BiCu (P63/mmc): calculated and measured properties

Band gap. Calculations give 0.00 eV with DFT-r2SCAN, 0.00 eV with DFT (LDA), 0.00 eV with PBE+D3(BJ), 0.00 eV with DFT-PBEsol, 0.00 eV with PBE+D3, 0.00 eV with DFT-PBE, 0.00 eV with PW91, 0.00 eV with rVV10 and 0.00 eV with WC. Measurements give 0 eV (NiAs type, a metal, no gap).